DFT results

Compound; Space group; Case; Method; Remark; Substitution energy [eV]
Sc3RhGa3Si2; P31m; Zr_Sc, substitution level 1/9; hybrid DFT (HSE06); doubtful: it includes the strain energy of another functional's geometry; 0.3
Cu2ZnAlSe4; I-42m; Cd_Al, substitution level 1/4; DFT (LDA); doubtful: it includes the strain energy of another functional's geometry; 1.7
Pd2SbTe3; P-3; Sn_Sb, substitution level 1/6; MACE-MPA-0 (machine-learned potential); -; -0.3
Zr4SiC2; Cmcm; B_C, substitution level 1/8; r²SCAN+SOC; doubtful: it includes the strain energy of another functional's geometry; 1.0
RaHfO3; Pm-3m; Sr substituting for Ra, 1 in 8; r²SCAN+rVV10; doubtful: it includes the strain energy of another functional's geometry; -0.1
Ni3Au3Te8; R-3m; As_Au (4-fold site), substitution level 1/6; PET-OMat-S (machine-learned potential); -; 0.6
Ca4SeTe3; Cmmm; As_Se, substitution level 1/4; PET-MAD-S 1.6+D3(BJ) (machine-learned potential); -; 2.4
tetradymite-type Bi2Te2Se; -; O_Se, substitution level 1/7; TM; doubtful: it includes the strain energy of another functional's geometry; -0.3
VPd5As; P4/mmm; P_As, substitution level 1/4; hybrid DFT (HSE06); doubtful: it includes the strain energy of another functional's geometry; -0.4
Sc2NbSi2; P4/mbm; W_Sc, substitution level 1/12; TM; doubtful: it includes the strain energy of another functional's geometry; 0.8
Mo3Al8; C2/m; Ag_Al (site 4 of 4), substitution level 1/24; DFT (PBEsol); -; 1.9
WRh3; P63/mmc; Ir_Rh, substitution level 1/18; DFT (LDA); doubtful: it includes the strain energy of another functional's geometry; -0.1
Hf2Sn; I4/mcm; As_Sn, substitution level 1/8; PET-OMat-S (machine-learned potential); -; -1.3
MgAg2SnTe4; I-4; Cu_Ag (site 2 of 2), substitution level 1/8; DFT (r2SCAN); -; 0.2
LiZn2GaS4; I-42m; Cd_Zn, substitution level 1/8; hybrid DFT (HSE06); doubtful: it includes the strain energy of another functional's geometry; 0.5
ZnMoO4; P2/c; Ir substituting for Zn, 1 in 4; BEEF-vdW; doubtful: it includes the strain energy of another functional's geometry; 3.4